Q: What does DFT-PBEsol give for tetragonal Al5Au4MgSm (I-4m2) (remark: 4f moments left out)?
A: The total magnetic moment per atom is 0.00 μB per atom.

Task: estimate the DFT (r2SCAN) result for orthorhombic GaLaCa3Sb4 (Pmn21).
Answer: total magnetic moment per atom 0.00 μB per atom

Task: estimate the r2SCAN+rVV10 result for rhombohedral Sn3AlInN4 (R3m).
Answer: total magnetic moment per atom 0.00 μB per atom

Q: What does r2SCAN+rVV10 give for dzharkenite (FeSe2)?
A: The total magnetic moment per atom is 0.00 μB per atom.

Q: What does r2SCAN+rVV10 give for tetragonal Au2Mn2Te (P4/nmm)?
A: The total magnetic moment per atom is 0.00 μB per atom.

Q: What does r2SCAN+rVV10 give for tetragonal CuCr2As2 (P4/nmm)?
A: The total magnetic moment per atom is 0.00 μB per atom.

Q: What does DFT (r2SCAN) give for monoclinic CuCo2Ge3 (P21)?
A: The total magnetic moment per atom is 0.01 μB per atom.

Q: What does r2SCAN+U give for CaNiScO4 (Pc) (remark: the magnetic order is undecided)?
A: The total magnetic moment per atom is 0.00 μB per atom.

Task: estimate the DFT (r2SCAN) result for monoclinic Nb2Sn4Hf2O13 (C2).
Answer: total magnetic moment per atom 0.00 μB per atom

Q: What does r2SCAN+U give for triclinic NiSi2O5 (P1) (remark: the magnetic order is undecided)?
A: The total magnetic moment per atom is 0.08 μB per atom.

Q: What does r2SCAN+U+rVV10 give for monoclinic TiO7N2 (P21/m)?
A: The total magnetic moment per atom is 0.00 μB per atom.

Q: What does DFT (r2SCAN) give for hexagonal Mn2CN (P-6m2)?
A: The total magnetic moment per atom is 0.00 μB per atom.

Task: estimate the r2SCAN+rVV10 result for Mg3VN2Se2 (P21/c).
Answer: total magnetic moment per atom 0.00 μB per atom

Q: What does DFT (r2SCAN) give for V3PdSb4 (Cmcm)?
A: The total magnetic moment per atom is 0.00 μB per atom.

Task: estimate the DFT (r2SCAN) result for AgBO2 (I-4m2).
Answer: total magnetic moment per atom 0.00 μB per atom

Task: estimate the HSE06+D3 result for rhombohedral Ni2O3H2 (R-3m).
Answer: total magnetic moment per atom 0.00 μB per atom